Compound & Symmetry & System & Functional & Remark & E_form [eV] \\
\hline
ordered In0.1Al0.9Sb & P1 & neutral Va_{Al} (site 3 of 9), 40-atom cell, from the pure elements & PET-OMat-S (machine-learned potential) & - & 2.32 \\
PdNiIn4 & Fmmm & neutral Va_{Pd}, 24-atom cell, from the pure elements & DFT (r2SCAN) & - & 1.21 \\
Ta2W2MoN5 & P-6m2 & neutral Va_{N} (next to 3 Mo and 3 W), 40-atom cell, from the pure elements & OFR2 & - & 0.45 \\
Fe6Al2B & P-62m & neutral N_{i}, 27-atom cell, from the pure elements & MACE-MPA-0 (machine-learned potential) & - & 0.01 \\
YRhInGa4 & P4/mmm & neutral In-on-Rh antisite, 28-atom cell, from the pure elements & PET-OMat-S (machine-learned potential) & - & 2.87 \\
zinc tin trioxide & R32 & neutral Sn_{i}, 40-atom cell, from the pure elements & SevenNet-l3i5 (machine-learned potential) & - & 4.65 \\
Y2TaPd9 & P4/mmm & neutral Va_{Pd} (site 4 of 4), 24-atom cell, from the pure elements & hybrid DFT (HSE06) & doubtful: it includes the strain energy of another functional's geometry & 2.47 \\
Sc4RhPd2Au & R-3m & neutral Va_{Rh}, 32-atom cell, from the pure elements & hybrid DFT (HSE06) & doubtful: it includes the strain energy of another functional's geometry & 2.76 \\
YCu3O4 & Pm-3n & neutral Va_{Y}, 32-atom cell, from the pure elements & hybrid DFT (HSE06) & doubtful: it includes the strain energy of another functional's geometry & 8.60 \\
ordered Sc0.375Ga0.125Al0.5N & Cm & neutral Va_{N} (site 2 of 8), 32-atom cell, from the pure elements & MS1 & doubtful: it includes the strain energy of another functional's geometry & 4.11 \\
YbPtSb & F-43m & neutral Pt vacancy, 24-atom cell, from the pure elements & hybrid DFT (HSE06) & doubtful: it includes the strain energy of another functional's geometry & 0.62 \\
W2S3Se & Imm2 & neutral Se-on-W antisite (next to 4 S and 2 Se), 24-atom cell, from the pure elements & rev-vdW-DF2 & doubtful: it includes the strain energy of another functional's geometry & 6.17 \\
Li2TlI3 & P-4m2 & neutral I_{i}, 48-atom cell, from the pure elements & SevenNet-0 (machine-learned potential) & - & 0.39 \\
Zn2SSe & Pm & neutral S vacancy (site 4 of 4), 32-atom cell, from the pure elements & DFT (PBEsol) & - & 3.72 \\
Pd12In3Sb & P4/mmm & neutral Pd vacancy (site 1 of 5), 32-atom cell, from the pure elements & MACE-MPA-0 (machine-learned potential) & - & 1.09 \\
ordered Hg0.5Zn0.5Se0.75Te0.25 & P-4m2 & neutral F_{i}, 32-atom cell, from the pure elements & DFT (r2SCAN) & - & -1.87 \\
ScPt2Sn & P63/mmc & neutral Sc_{i}, 32-atom cell, from the pure elements & hybrid DFT (HSE06) & doubtful: it includes the strain energy of another functional's geometry & -0.28 \\
La2AgAl7 & P-4m2 & neutral Al_{i}, 30-atom cell, from the pure elements & hybrid DFT (HSE06) & doubtful: it includes the strain energy of another functional's geometry & 2.94 \\
CrMn2Ga & Fm-3m & neutral Va_{Mn}, 32-atom cell, from the pure elements & SevenNet-0 (machine-learned potential) & - & 0.75 \\
Ta2Nb4Si5 & C2/c & neutral Nb_{Ta}, 44-atom cell, from the pure elements & SOGGA & doubtful: it includes the strain energy of another functional's geometry & -0.18 \\
Nb3C2 & R-3c & neutral H_{i}, 40-atom cell, C-rich & DFT (PBEsol) & - & -0.45 \\
sodium acid fluoride & Pnnm & neutral Va_{Na}, 32-atom cell, from the pure elements & DFT-LDA & doubtful: it includes the strain energy of another functional's geometry & 7.39 \\
ordered NbMoS3.5Se0.5 & Pm & neutral Va_{S} (site 1 of 7), 24-atom cell, from the pure elements & PET-OMAD-S (machine-learned potential) & doubtful: it includes the strain energy of another functional's geometry & 2.98 \\
strontium tellurate & I41/a & neutral Va_{O}, 24-atom cell, from the pure elements & DFT (PBEsol) & - & 1.08 \\